Q: What does HLE17 give for Fe replacing Si in In2ZnSiO6 [R-3] (1 out of 4)?
A: The calculated widest gap near the Fermi level is 1.062 eV and the calculated gap between filled and empty levels is 0.000 eV.

Task: estimate the DSH result for a neutral vacancy on the S sublattice (site 3 of 3) in Zn7S5Se2 [Imm2] (supercell size: 28 atoms).
Answer: calculated widest gap near the Fermi level 3.018 eV and calculated gap between filled and empty levels 3.018 eV

Task: estimate the DSH result for Be replacing Si in tribarium silicate [I4/mcm] (1 out of 4) (remark: doubtful).
Answer: calculated widest gap near the Fermi level 3.643 eV

Task: estimate the HSE06 result for copper(I) tetracyanoborate [P-43m].
Answer: calculated widest gap near the Fermi level 4.821 eV and calculated gap between filled and empty levels 4.821 eV

Task: estimate the HISS result for Mg substituting for Ga (next to 1 In and 3 Se) in InGaSe2 [P-6m2] (1 in 12).
Answer: calculated widest gap near the Fermi level 1.005 eV, calculated gap between filled and empty levels 0.251 eV, net spin moment of the cell 1 μB and largest spin moment on one atom 0.149 μB

Task: estimate the HSE06 result for Cd substituting for Ga (site 5 of 5) in Ga5Al3P2As6 [Pm] (1 in 10).
Answer: calculated widest gap near the Fermi level 1.625 eV and calculated gap between filled and empty levels 0.000 eV

Task: estimate the EV93 result for Cd6S5Se [P2/m].
Answer: calculated widest gap near the Fermi level 0.438 eV and calculated gap between filled and empty levels 0.438 eV

Task: estimate the CAM-B3LYP result for a neutral Zn antisite on the Si site in SnZn2SiN4 [I-4] (supercell size: 40 atoms).
Answer: calculated widest gap near the Fermi level 2.120 eV, calculated gap between filled and empty levels 0.000 eV, net spin moment of the cell 2 μB and largest spin moment on one atom 0.323 μB